{"compound": "LaFe3Si2", "space_group": "P6/mmm, no. 191", "method": "r2SCAN", "heat of formation [eV atom⁻¹]": -0.30}
{"compound": "potassium phosphinate (KH2PO2)", "space_group": "C2/c, no. 15", "method": "r2SCAN", "heat of formation [eV atom⁻¹]": -1.45}
{"compound": "SrMn3O4", "space_group": "Pm-3m", "method": "r2SCAN", "volume per atom [Å^3/atom]": 12.5}
{"compound": "PaPdPtZn", "space_group": "P4/nmm, no. 129", "method": "r2SCAN", "heat of formation [eV atom⁻¹]": -0.66}
{"compound": "A-site-ordered perovskite YCu3Co4O12", "method": "r²SCAN+U", "crystallographic density D_x [g/cc]": 6.59, "E_compound − E_competing phases [meV per atom]": 12}
{"compound": "barium zinc fluoride (BaZnF4)", "space_group": "Cmc21, no. 36", "method": "r²SCAN0", "magnetization M [μB/atom]": 0.00}
{"compound": "Cs2NiAuO4", "space_group": "P-1", "method": "HSE06", "bandgap calculated with the HSE06 hybrid functional [eV]": 2.76}
{"compound": "KAg3Mn(CN)6", "space_group": "P312", "method": "r2SCAN", "highest magnetic moment on any atom [μB]": 4.22, "J_s [T]": 0.00, "energy by which FM order is favored over the best competing order [meV per magnetic atom]": -1}